Computed values

Task: estimate the r2SCAN+U result for Mn4SnO8 (space group C2/m).
Answer: dNN(Mn–O) 1.87 Å and dNN(Sn–O) 2.02 Å

Task: estimate the r2SCAN+rVV10 result for YPuI4 (space group P2/m).
Answer: dNN(Y–I) 3.08 Å and dNN(Pu–I) 3.16 Å

Q: What does r2SCAN meta-GGA give for CaAg(SO4)2 (space group P-1)?
A: The dNN(S–O) is 1.46 Å, the dNN(Ag–O) is 2.14 Å and the dNN(Ca–O) is 2.36 Å.

Task: estimate the r2SCAN+rVV10 result for Ra3TeSe2 (space group P-3m1).
Answer: dNN(Ra–Se) 3.42 Å and dNN(Ra–Te) 3.56 Å